First-principles data

In3AlSb4 (Cm) / DFT (r2SCAN) / V/N 34 Å³/atom
W2MoSi6 (C222), +2.4% biaxial strain in (100), no Poisson relaxation / DFT-PBE / wavenumber of the lowest-lying optical phonon at the Brillouin zone centre (negative if imaginary) 135.5 cm⁻¹
Li3NbO8 (I-42m) / MACE-MPA-0 (machine-learned potential) (remark: without LO-TO splitting) / ω_max(Γ) 842 cm⁻¹
RbCs4F3Br2 (P4/mmm) / PET-MAD-S 1.6+D3(BJ) (machine-learned potential) / E_f -2.5 eV/atom